crystal & space group & case & method & atomic volume [Å3/atom] \\
\hline
BeGaP$_3$Si & Cc & - & r2SCAN+rVV10 & 17.7 \\
HoMgPS & Pnma & spin polarization neglected & r2SCAN+rVV10 & 22.7 \\